Calculated properties

crystal, case, method, remark, result
polar o-ZrO2 with 6.25% of the cations replaced by In and 1.56% of the O sites left vacant as compensation, "ε_biax = -2%, (001) film, one Zr30In2O63 SQS, monodomain, axes: 1 long, 3 along P (P = 0 in fluorite)", LDA, not checked against measurements; functionals disagree widely, piezoelectric coefficient e33 -0.93 C/m2
amorphous phase of In-Ga-Zn-O with 1:2:1 cation stoichiometry, "O atom (bonded to 2 In and 2 Ga at 2.04 to 2.19 Å), quenched structure 2, no defects", HSE06 on r2SCAN geometries, such values missed their lab check; a learned potential made the glass, ¹⁷O quadrupole coupling constant (C_Q) -2.38 MHz
clean copper (111) surface, "inhibitor layer of pentanenitrile (bound by BuCN → C5H8N* + ½ H2), 1.48 nm² supercell, coverage of 0.7 molecules/nm²", r2SCAN+rVV10, this layer may not form, "mean interatomic distance of the N-Cu bonds to the surface 2.03 angstrom; mean Bader (QTAIM) charge of a molecule's largest adsorbed fragment -0.57 e; shift in the slab cell's dipole moment on inhibitor coverage, relative to the uninhibited surface (positive end towards vacuum counted as positive) 0.37 e Å"
"Sc/Nb co-substituted Pca2₁ ZrO2 (Sc on 12.5% of cation sites, Nb on 12.5% of cation sites)", "unstressed, one Zr24Sc4Nb4O64 SQS, uniform polarization inversion, SA-type oxygen displacement across the cation planes, Pbcm structure on the path", r2SCAN, not checked against measurements, "switching barrier E_b 130.4 meV per formula unit; relative energy of the reversed state (initial state = 0, dopants not redistributed) 1.4 meV per formula unit; spontaneous polarization P_s (half the switched charge along c) 68.7 μC/cm2"
"conversion of surface-bound cyclo[C(CH)CHCHCHCH] to cyclo[C(C)CHCHCHCH] by O adatoms, with OH* as co-product, on Ir(211)", -, optB88-vdW//rev-vdW-DF2, the same calculation in rev-vdW-DF2 missed its lab check, barrier height from the separately adsorbed reactants 1.49 eV
a shorted capacitor of polar (Pca21) Hf0.5Zr0.5O2 (111) between Ru(0001) electrodes, "6 cation planes thick, ordered alloy, hcp Ru strained to fit the film, abrupt single-domain model, polarization counted from cubic fluorite, with 1/2 O added for each outermost cation at its top interface, polarized away from the top interface", r2SCAN+rVV10, not checked against measurements, zero-field OOP polarization of the mid-film geometry (ref. cubic fluorite) 28.8 μC/cm2; D at the film center 27.9 μC/cm2; out-of-plane strain at the film centre with respect to bulk constrained to the same in-plane lattice 0.0 %; average out-of-plane polar cation–anion displacement in the bulk 0.17 angstrom
wet-chemical Si-H bond oxidation by aqueous H2O2 in a SiH(GeH3)2-H cluster representing SiGe, "with 3 extra water molecules treated explicitly, 1 mol L⁻¹ etchant, oxidation via a multistep mechanism", LC-ωPBE-D3(BJ)/SMD//B3LYP-D4, "this method missed its lab check; in ωB97M-V/SMD it lies below a neighboring minimum, so is no barrier from that side", "ΔG‡(TS1) relative to separated reactants (Si–O formation + 2 H transfers, 25 °C) 107.3 kJ/mol"
amorphous HfO2 with 6.7 OH/nm², "reaction O-H* + HfI4 → O-HfI3* + HI at a full inhibitor layer of (dimethylamino)trimethylsilane (bound by SiMe3(NMe2) + H* → SiC3H9* + C2H7N; 2.5 per nm²), slab cell with a surface area of 1.19 nm²", rev-vdW-DF2//r2SCAN+rVV10, not checked against measurements; one patch of a glass that a learned potential made, "transition-state level, with the zero of energy at the separated reactants 0.85 eV; E_a from the adsorbed state 1.39 eV; shift of the transition-state energy by the inhibitor, inhibited less uninhibited surface, each at its best site 2.58 eV; ΔE_r for forming the adsorbed products from the non-interacting reactants -0.58 eV; energy of the separated products relative to the separated reactants -0.24 eV"
gas-phase dissociation CH2=CMeCOOMe → CH3C(CH2)C(O)OCH2 + H, parent molecule: methyl methacrylate, CCSD(T)//ωB97X-D3(BJ), not checked against measurements; a structure keeps a stray imaginary mode, D_0 4.21 eV
an isolated pair of neutral B and Cr atoms, lowest electronic state found, scalar-relativistic r2SCAN, -, energy separation of the two lowest-lying electronic configurations found at an internuclear distance of 1.1 Å 0.72 eV; energy separation of the two lowest-lying electronic configurations found at an internuclear distance of 1.2 Å 0.39 eV; energy separation of the two lowest-lying electronic configurations found at an internuclear distance of 1.3 Å 0.32 eV; energy separation of the two lowest-lying electronic configurations found at an internuclear distance of 1.4 Å 0.37 eV; energy separation of the two lowest-lying electronic configurations found at an internuclear distance of 1.5 Å 0.42 eV; energy separation of the two lowest-lying electronic configurations found at an internuclear distance of 1.6 Å 0.07 eV
wurtzite AlN with Y on 33.3% of the cation sites, "stress-free, one quasi-random Al32Y16N48 cell, single domain", HSE06, not checked against measurements, elastic tensor component C11 259 GPa; elastic tensor component C12 132 GPa; elastic tensor component C13 122 GPa; elastic tensor component C33 224 GPa; elastic tensor component C44 79 GPa
surface-bound NO on the mixed Ni/Si-terminated (111) plane of NiSi, lateral cell area: 1.16 nm², RPBE//rev-vdW-DF2, not checked against measurements; the surface itself rearranges; lies above a mixture of thinner and denser layers in rev-vdW-DF2, "adsorption energy per adsorbate averaged over the adlayer, 6.0 per square nanometre, negative if bound -1.53 eV"